First-principles data

compound	case	theory	remark	result
adsorbate-free Mo(110)	C atom (bonded to H and 2 C, and to 2 Mo of the surface) of intact adsorbed PhSH, surface coverage 0.89 nm⁻²	r2SCAN ΔSCF on r2SCAN+rVV10 geometries	its lab check passed, but had no case like this; at best metastable, as a reacted form is lower	Fermi-referenced C 1s XPS binding energy calibrated to a single measured peak 284.62 eV
(2×2)-O_hcp/Ru(0001) at θ_O = 0.25	C atom (bonded to 3 H and C) of intact adsorbed EtI, surface coverage 0.99 nm⁻²	RPBE ΔSCF on r2SCAN+rVV10 geometries	its lab check passed, but had no case like this	Fermi-referenced C 1s XPS binding energy calibrated to a single measured peak 284.82 eV
bare, unpassivated (001) surface of the C54 polymorph of TiSi$_2$	C atom (in C3H9Si; bonded to 3 H and Si; one of 2 alike) of reacted SiMe3Cl (split into C3H9Si (on Si and Ti) and Cl (on Ti)), surface coverage 0.64 nm⁻²	r2SCAN ΔSCF on r2SCAN+rVV10 geometries	its lab check passed, but had no case like this; the thin slab distorts; the surface is metastable, as it has a lower form; other products may be lower	Fermi-referenced C 1s XPS binding energy calibrated to a single measured peak 284.42 eV
dried a-SiO$_2$ with strained, exposed Si atoms and 1.4 free OH groups per nm²	C atom (bonded to N and 2 C; C-N 1.37 Å, C-C 1.39 to 1.40 Å) of intact adsorbed benzotriazole, surface coverage 0.69 nm⁻²	r2SCAN ΔSCF on r2SCAN+rVV10 geometries	its lab check passed, but had no case like this; one small patch, and a learned potential made the glass; the surface is metastable, as it has a lower form	C 1s binding energy (referenced to the vacuum level of the adsorbate-free surface, calibrated to one measured line) 293.13 eV
amorphous Al2O3 with 7.2 OH per nm²	C atom (bonded to 2 H and 2 C; one of 2 alike) of intact adsorbed BuNH2, coverage 0.90 per nm²	PBEsol ΔSCF on r2SCAN+rVV10 geometries	one small patch, and a learned potential made the glass; the surface is metastable, as it has a lower form	C 1s binding energy (referenced to the vacuum level of the adsorbate-free surface, calibrated to one measured line) 290.36 eV
AlN(0001), with NH2 on three in four of the top Al atoms and NH3 on the rest	C atom (in C2H3O2, which has no bond to the surface; bonded to 3 H and C) of reacted acetic acid (split into C2H3O2 (with no bond to the surface) and H (on N)), coverage 1.00 per nm²	PBEsol ΔSCF on r2SCAN+rVV10 geometries	its lab check passed, but had no case like this; the slab has an unscreened polarization field; the slab's own field lowers the top's lines by roughly 0.55 eV against the substrate's; other products may be lower	C 1s binding energy (referenced to the vacuum level of the adsorbate-free surface, calibrated to one measured line) 288.77 eV
adsorbate-free Ir(111)	C atom (bonded to H and 2 C, and to Ir of the surface) of intact adsorbed acetylacetone (enol), surface coverage 0.98 nm⁻²	RPBE ΔSCF on r2SCAN+rVV10 geometries	its lab check passed, but had no case like this	Fermi-referenced C 1s XPS binding energy calibrated to a single measured peak 284.22 eV
hydroxylated monoclinic HfO2(-111), with 2.3 terminal OH and 2.3 bridging OH per nm²	C atom (bonded to 3 H and C) of intact adsorbed BuOH, coverage 0.76 per nm²	r2SCAN ΔSCF on r2SCAN+rVV10 geometries	its lab check passed, but had no case like this	C 1s binding energy (referenced to the vacuum level of the adsorbate-free surface, calibrated to one measured line) 290.26 eV